Computed values

compound; space group; case; theory; remark; result
Fe5Ga intermetallic; No. 65; -; HSE06; -; V/N 12.7 Å³ per atom
Ta5V intermetallic; No. 123; +3% uniaxial strain along [110]; rev-vdW-DF2; without LO-TO splitting; highest optical phonon frequency at Γ 205 cm⁻¹